Within PBEsol, Sn3Ge3N8 (Imm2) is found to have a unit-cell edge length a of 6.103 Å, a b-axis lattice constant of 6.161 Å, a unit-cell edge length c of 8.648 Å, a ρ_calc of 7.007 g/cm³ and a mean nearest-neighbour distance of 1.996 Å.
Al2HgSn intermetallic (Cm) was studied in MACE-MPA-0 (machine-learned potential) (remark: doubtful), where its ΔHf equals 0.12 eV atom⁻¹.
Within MACE-MPA-0 (machine-learned potential), the lead indium niobium oxide Pb2InNbO6 (Amm2) is found to have a mean atomic volume of 15.2 Å3/atom.
CuAu-type IrNb was studied in LDA, where its N(E) within ~0.2 eV of EF equals 0.827 states/eV per atom and its average band velocity magnitude at EF equals 6.121 10⁵ m/s.
Co2KSbAs (I4mm) (uniaxially strained by -2.25% along [001]) was studied in LDA, where its N(E) within ~0.2 eV of EF equals 0.442 states/eV per atom.
AlBAsSb (R3m) (under biaxial strain of +1.5% in the (0001) plane, other dimensions fixed) was studied in r2SCAN, where its mean nearest-neighbour distance equals 2.347 Å, its shortest B–X distance (X in the first shell) equals 2.286 Å and its maximum first-shell B–neighbour separation r_max equals 2.354 Å.
the niobium selenide Nb2Se5 (Pmm2) was studied in PBEsol, where its ρ_calc equals 5.407 g/cm³, its mean nearest-neighbour distance equals 2.455 Å, its unit-cell edge length a equals 4.869 Å, its b-axis lattice constant equals 9.265 Å, its unit-cell edge length c equals 7.906 Å and its avg. 1NN shell distance (Se site) equals 2.512 Å.
L12 PdFe3 (Pm-3m) (ferromagnetic (111) planes stacked antiferromagnetically) was studied in PBEsol, where its net magnetization equals 0.00 Bohr magnetons per atom.
the strontium zinc platinum oxide Sr3ZnPtO6 (R-3c) was studied in HSE06@PBE, where its calculated band gap equals 4.09 eV.
Ni2ZnGe (Fm-3m) (at 6 GPa) was studied in r2SCAN, where its N(E) within ~0.2 eV of EF equals 0.423 states/eV per atom and its average band velocity magnitude at EF equals 7.097 10⁵ m/s.
YFe3 intermetallic (R-3m) (biaxial ε∥ = +2%, (0001) plane) was studied in r2SCAN, where its net magnetization equals 1.57 Bohr magnetons per atom. Experimentally, unstrained YFe3 (R-3m) has a saturation moment per atom of 1.25 μB.
La11Ni4Hg9 intermetallic (Cmmm) was studied in PBE, where its unit-cell edge length a equals 14.95 Å, its b-axis lattice constant equals 22.45 Å and its unit-cell edge length c equals 3.816 Å.
Within SCAN, Cr3C2N (P-62m) (remark: doubtful) is found to have a N(E) within ~0.2 eV of EF of 0.383 states/eV per atom.
Within rVV10, SnSr2GeF8 (P4mm) is found to have a mean atomic volume of 15.4 Å3/atom.
CoAu3AgCd3 intermetallic (P4mm) was studied in PET-OMat-S (machine-learned potential), where its ΔHf equals 0.03 eV atom⁻¹.
MnTl2GeTe4 (I-42m) (biaxial ε∥ = +1.2%, (001) plane) was studied in PBEsol, where its net magnetization equals 0.00 Bohr magnetons per atom.